Computed values

interstitial H in amorphous In-Si-Zn oxide (In:Si:Zn = 3:1:2), charge +1, as a hydroxyl whose O is bonded to In at 2.11 Å, In at 2.15 Å, In at 2.54 Å, with the next O 1.78 Å from H; r2SCAN meta-GGA (remark: a learned potential made the glass; this method's wavenumbers just missed their lab check); harmonic O-H stretch wavenumber: 3308 cm-1; O-H bond length: 0.987 Å; Bader charge of H: 0.62 e
H_i in a-SnO2, charge +1, as a hydroxyl whose O is bonded to Sn at 2.09 Å, Sn at 2.25 Å, with the next O 1.69 Å from H; r2SCAN meta-GGA (remark: a learned potential made the glass; this method's wavenumbers just missed their lab check); harmonic O-H stretch wavenumber: 3215 cm-1; O-H bond length: 0.991 Å; Bader charge of H: 0.64 e
hydrogen interstitial (H_i) in a-In-Hf-Zn-O with In:Hf:Zn = 3:1:2, charge +1, as a hydroxyl whose O is bonded to Zn at 1.97 Å, In at 2.18 Å, In at 2.52 Å, with the next O 1.68 Å from H; r2SCAN meta-GGA (remark: a learned potential made the glass; this method's wavenumbers just missed their lab check); harmonic O-H stretch wavenumber: 3204 cm-1; O-H bond length: 0.992 Å; Bader charge of H: 0.62 e